Calculated properties

| compound | space group | case | functional | remark | result |
|---|---|---|---|---|---|
| hydroxylated wurtzite ZnO(10-10), with 3.0 terminal OH, 3.0 bridging OH and 3.0 H2O per nm² | - | reaction O-H* + SiH(NMe2)3 → O-SiH(NMe2)2* + HNMe2 (first ligand exchange), 1.34 nm² cell | r²SCAN+rVV10 | this method missed its lab check on barriers; a higher saddle may lie on the way; a lower path may exist; the by-product is still bonded | backward barrier from the adsorbed products 0.18 eV |
| bare m-ZrO2(-111) surface | - | reacted BuSH (split into C4H9S (on Zr) and H (on O)), surface coverage 0.75 nm⁻² | r²SCAN on r²SCAN+rVV10 geometries | other products may be lower | E_vac(with adsorbate) − E_vac(without adsorbate) -0.34 eV |
| monoclinic HfO2 | P2_1/c | Se dopant on an O site, 3-coordinated O site, charge-neutral, Se off-centre | HSE06 (partly with r²SCAN force constants) + T-matrix | not checked against measurements; the host's anharmonic force constants fit less well than usual | lowest phonon scattering resonance frequency (sharp or broad) from phase-shift analysis 3.0 THz |
| SiHCl3* → SiCl3* + H* on Co/Si-terminated CoSi(100) with 1.9 (Cp) per nm² already adsorbed | - | simulation cell of 1.56 nm² in the surface plane | harmonic transition-state theory on r²SCAN+rVV10//rev-vdW-DF2 | the same calculation in rev-vdW-DF2 missed its lab check on clean surfaces' barriers; any barrier to entering the layer is left out; the slab's lower magnetic state isn't used; may be too fast, as any rise to the separated fragments isn't counted | base-10 logarithm of the reaction probability per incident gas molecule at 300 °C, if not blocked by the layer -1.3 |
| O-vacancy defect near the interface between HfSiO4 and Si(001) | - | 2.9 Å into amorphous HfSiO4 from interface 2, the lower (001) face of Si against HfSiO4, site bonded to 3 Hf | HISS | one site in one model; a metastable level in HSE06; includes a wider rearrangement of the stack; the carrier is trapped on other atoms nearby; not converged with the cell's size; a lower structure may be missing; the same calculation in HSE06 missed its lab check | Fermi energy relative to the Si VBM at which charge states +2 and +1 are equally stable 1.27 eV |
| interstitial H in amorphous In-W oxide (In:W = 5:1) | - | 165-atom sample no. 5 | HSE06 + transition-state theory with r²SCAN prefactors | a learned potential made the glass; the activation energy is too high, to judge by measurements on In-Ga-Zn oxides | E_a of defect diffusion in charge state +1, 100–400 °C 1.02 eV; log10 D_0 (cm²/s), q = +1, 100–400 °C -1.7 |
| amorphous In-Zn oxide (In:Zn = 1:1) | - | H atom (neighbours Zn at 1.68 Å (which has 3 O), In at 2.04 Å (5 O); nearest O at 2.72 and 2.87 Å) at an O vacancy holding one H (charge 0; as H on metal; the missing O was bonded to 2 In and 1 Zn; nearest metals Zn at 1.9 Å, In at 2.1 Å, In at 2.9 Å, In at 3.2 Å and In at 3.4 Å) | r²SCAN | not checked against measurements; a learned potential made the glass; it may ionize in a larger cell; this form is never the stable one in HSE06 | ¹H isotropic hyperfine coupling constant 55.8 MHz; principal value of A(¹H) with the smallest magnitude 52.8 MHz; A_mid(¹H) (hyperfine principal value of intermediate magnitude) 53.0 MHz; largest-magnitude principal value of the ¹H hyperfine tensor 61.5 MHz |
| ferroelectric LiNbO3 | R3c | Mn on Nb's site | DD-RSH-CAM | this method missed its lab check on levels | emission FWHM at room temperature for electron capture in charge state -1 0.94 eV |
| wurtzite GaN | P63mc | Ca on Ga's site next to interstitial Ga, charge 0 | r²SCAN | such values missed their lab check | initial-state ΔBE(N 1s) vs. defect-free crystal (single atom at r = 3.7 Å from defect center) -1.04 eV; initial-state ΔBE(N 1s) vs. defect-free crystal (single atom at r = 4.6 Å from defect center) -0.36 eV |
| rutile O2Ti | - | Co dopant on a Ti site, N↑ − N↓ equivalent to 4 μB at q = -1 and 3 μB at q = -2 | HISS + one-dimensional multiphonon theory with HSE06 coupling | the spin is unsure; depends on the cell's size; depends on where the coupling is taken; such values missed their lab check badly, and real capture can be far faster | σ_n (direct multiphonon, 300 K, q = -1) 3.2e-22 cm² |
| gas-phase oxidative addition TaHCp2 + HBr → TaH2Cp2Br | - | - | ωB97X-D3(BJ) | - | product Br-H distance for the bond that was broken 2.57 angstrom; MBO(Br···H) for the cleaved bond in the product 0.00; r_Ta–Br (new bond, product geometry) 2.66 angstrom; Mayer bond order between the newly bonded Ta and Br atoms in the product 0.82; r_Ta–H (new bond, product geometry) 1.75 angstrom; Mayer bond order between the newly bonded Ta and H atoms in the product 0.86 |
| 3C-CSi | F-43m | P dopant on a Si site complexed with a vacant Si site, 3C polytype, charge 0, spin 3/2, about Cs symmetry, nucleus: Si with 4 C at 1.83 to 1.92 Å, 4.91 Å from the atom with the most spin, mean of 2 alike | PBEsol on HSE06 geometries | the isotropic part lacks core polarization | A_iso(²⁹Si) 7.35 MHz; ²⁹Si anisotropic HFCC A_aniso (A∥ = A_iso + 2A_aniso) -0.19 MHz |
| clean NiSi(010) surface (indexed in Pnma with b as the shortest axis) | - | Cl atom (bonded to Ga) of intact adsorbed GaCl3, surface coverage 0.89 nm⁻² | r²SCAN on r²SCAN+rVV10 geometries | the thin slab distorts; the surface is metastable, as it has a lower form; partly dissociated, with a bond stretched by over 18%; at best metastable, as a reacted form is lower; a charge-transfer final state, so the main line may lie higher | Cl Bader charge (core-hole state, incl. hole charge) 0.07 e; number of electrons gained by the adsorbate on core-hole formation from Bader analysis, which overestimates the charge transfer 0.64 |
| the aqueous oxidation of the Si-Ge bond of SiF3-Ge(SiH3)3 (a cluster model of SiGe) by H2O2 | - | 3 further explicit waters, etchant at 1 mol/L, multistep oxidation | ωB97M-V/SMD//B3LYP-D4 | this method missed its lab check | electronic energy of the reactant complex relative to the isolated reactants -28.8 kJ/mol; ΔE_elec of TS1 (Si–O formation, H transfer) vs. separated reactants -24.4 kJ/mol; ΔE_elec of the intermediate (adduct) vs. separated reactants -35.9 kJ/mol; ΔE_TS2 vs. isolated reactants, Ge-O formation + Si-Ge scission + O-O scission + H transfer -2.3 kJ/mol; electronic energy of the post-reaction complex with respect to the separated reactants -492.3 kJ/mol |
| amorphous In-Ga oxide (In:Ga = 1:5) | - | In atom (with a share of the trapped electrons; neighbours O at 2.17, 2.22, 2.24, 2.31 and 2.31 Å; nearest metal Ga at 2.66 Å; 3.66 Å from the defect) at interstitial H (charge -1; as a hydroxyl; nearest metals Ga at 2.4 Å, Ga at 2.6 Å, Ga at 2.7 Å, Ga at 2.7 Å and Ga at 2.8 Å) | r²SCAN ΔSCF | not checked against measurements; a learned potential made the glass; metals trap two of the electrons, and in HSE06 such forms are almost never as stable as charge +1; without the cell's charged background, about 0.2 eV higher per unit of positive charge | In 3d core-level binding energy shift relative to the In average in the defect-free film -0.30 eV |
| amorphous In-Ga-O with In:Ga = 1:2 | - | O atom (bonded to 2 In and 2 Ga; 2.79 Å from the defect) at interstitial H (charge +1; as a hydroxyl; nearest metals Ga at 2.3 Å, Ga at 2.5 Å, Ga at 2.6 Å, In at 2.8 Å and In at 2.9 Å) | r²SCAN | such values missed their lab check; a learned potential made the glass | oxygen-17 quadrupolar coupling C_Q -3.10 MHz; asymmetry parameter η of the electric field gradient tensor 0.82 |
| MgO | - | Nb dopant on a Mg site, charge +1, spin 1, about D4h symmetry, nucleus: Nb with 6 O at 2.11 to 2.18 Å, part of the defect and with the most spin | r²SCAN on HSE06 geometries | not checked against measurements | C_Q(⁹³Nb) 53.4 MHz |
| CTi | Fm-3m | vacancy-mediated In diffusion, C-site species + V_C pair, chemical-potential range cut off by elemental precipitation or spontaneous vacancies, stability against other compounds not imposed | r²SCAN | this method missed its lab check; diffusion in real samples may be far faster | E_a for diffusion, equilibrium c_v, Ti-rich 3.01 eV; E_a for diffusion, equilibrium c_v, C-rich 3.81 eV |
| amorphous HfO2 on an amorphous SiO2 substrate | - | Hf atom (bonded to 1 H at 1.90 Å and 6 O at 1.98 to 2.50 Å; bonded to the added H; 3.5 Å into the amorphous HfO2 from the interface) at interstitial H (charge -1; 2.9 Å into the amorphous HfO2 from the interface) in a stack | HSE06 | one small model of the interface; includes a wider rearrangement of the stack | Hf IAO charge (ground state) 1.45 e |
| Pca21-phase Hf0.5Zr0.5O2 with strontium on 3.12% of its cation sites, 1.56% of its O sites vacant to compensate and a further 1.56% vacant without compensation | - | σ = 0, single SQS configuration, Zr16Hf15SrO62 | HSE06 | not checked against measurements | tr(ε^S)/3 (static, relative) 24.5; mean high-frequency relative permittivity 4.66; static dielectric constant along the long a axis at fixed strain 22.3; ε_b at fixed strain (static) 25.1; static dielectric constant along the polar c axis at fixed strain 26.0 |
| aqueous conversion of [NiCl(H2O)5]²⁺ (octahedral, doublet) to [NiCl(H2O)5]²⁺ (octahedral, quartet) | - | - | LC-ωPBE-D3(BJ)/SMD//B3LYP-D4 with no outer waters | not checked against measurements; spin-contaminated | standard Gibbs free energy change at 25 °C 7.9 kJ/mol |
| Sb_Ru in a-Ru80P20 | - | average over sites | RPBE on r²SCAN geometries | the same calculation in r2SCAN missed its lab check; a learned potential made the glass; some hops end in hardly any well; sites were chosen for an easy hop of the host's atom | vacancy-hop activation energy relative to Ru self-diffusion (migration barrier difference minus binding energy) -0.95 eV |
| aqueous [Si(C2O4)3]²⁻ | - | octahedral, singlet, ligand bound by 6 carboxyl O; ligand, in any protonation state: oxalate | B3LYP-D4/C-PCM with no outer waters | - | zero-point energy 223.3 kJ/mol; coordination number of Si 6 |
| ZrSi2(s) growth from the gas-phase reactants ZrI4 + 3 SiH3CH3 with SiI4, 3 H2 and 3 CH4 as gaseous by-products | - | - | optB88-vdW//rev-vdW-DF2 | this method missed its lab check, putting depositions too far uphill | ZPE-uncorrected reaction energy (electronic energies only) -0.25 eV; Gibbs free energy change at 200 °C for gaseous reactants and products each at 1 bar -1.43 eV; Gibbs free energy change at 300 °C for gaseous reactants and products each at 1 bar -1.67 eV; Gibbs free energy change at 400 °C for gaseous reactants and products each at 1 bar -1.93 eV |
| Al(CH3)3 adsorbed on Rh(100) | - | - | RPBE//rev-vdW-DF2 | the same calculation in rev-vdW-DF2 missed its lab check on binding energies | harmonic Gibbs free energy of adsorption at 10 Pa and 200 °C 0.71 eV; harmonic Gibbs free energy of adsorption at 10 Pa and 300 °C 1.01 eV; harmonic Gibbs free energy of adsorption at 10 Pa and 400 °C 1.31 eV |
| interstitial Y in amorphous In2O3 | - | +3 charge state, average over supercells | HSE06 on r²SCAN geometries | not checked against measurements; a learned potential made the glass | migration energy barrier to a distance of 10 Å, referenced to the lowest site 3.76 eV |
| atomic oxygen incorporated interstitially just below the Al-terminated (100) facet of NiAl | - | O coverage 10.6 atoms/nm² (7 per cell), most weakly bound atom at its most stable site 2.15–4.3 Å below the surface, the rest staying adsorbed | rev-vdW-DF2 | the layer reconstructs the surface, and other reconstructions may be lower; a whole plane shifted sideways, so it may depend on the slab's size; metastable, as a structure with another adatom moved lies lower | ν_min(O) (lowest of 3 modes, fixed host) 253 cm⁻¹; median of the three oxygen vibration frequencies in the rigid-lattice approximation 319 cm⁻¹; highest of three vibrational eigenfrequencies with only the O atom free to move 345 cm⁻¹ |
| Si2Ti | Cmcm | interstitial I diffusion, parallel to [001], the direction of highest diffusivity, in I2 gas at 1 bar, treated as a dilute solid solution with no compound phases, at equilibrium I replaces one Si and pushes it off its site | r²SCAN + harmonic transition-state theory | not checked against measurements; the lowest interstitial has a host atom off its site, which may take a high barrier to reach; the small cell strains the interstitial, raising its energy; the small cell strains the saddle, raising its energy; a lower path may have been missed; reaching this path from the most stable site may cost more | log₁₀[Φ/(atoms m⁻¹ s⁻¹)] at 100 °C -133.0; log₁₀[Φ/(atoms m⁻¹ s⁻¹)] at 400 °C -66.2; log₁₀[Φ/(atoms m⁻¹ s⁻¹)] at 800 °C -35.2 |
| Ge(001)-(2×1) with all other surface sites capped by Cl | - | reaction Br* + H* → HBr(g) (recombinative desorption) at the two atoms of one dimer (Ge-Br and Ge-H), 2.56 nm² slab cell | RPBE//r²SCAN+rVV10 | not checked against measurements | energy change of reaction, final state = separated products 1.32 eV; ΔE_r to the adsorbed product state, prior to desorption 1.20 eV; desorption energy of the gas-phase product 0.12 eV |
| 4H-SiC (space group P6₃mc) with 1.56% of the Si atoms replaced by O (7.6×10²⁰ cm⁻³) | - | ordered neutral dopants, h site next to 4 C, undoped-host r2SCAN lattice, site symmetry Cs, no SOC | r²SCAN | not checked against measurements; another form is close in energy, and other methods may prefer it; other states lie between the host-like edges | calculated gap between occupied and unoccupied bands of the doped supercell at the sampled k-points 0.892 eV |
| Si self-diffusion along the Σ5 (001) twist grain boundary in diamond-cubic Si | - | charge state q = 0 | PBEsol | not checked against measurements | diffusion activation energy along [310], including any defect formation 2.81 eV; diffusion activation energy along [-130], including any defect formation 2.88 eV |
| (10-10) facet of LaCl3 | - | reaction La* + N2H4(g) → La(N2H4)* at a top La atom (originally bonded to 8 Cl), lateral cell area of 1.96 nm² | rev-vdW-DF2//r²SCAN+rVV10 | not checked against measurements | reaction energy of ligand uptake -1.17 eV |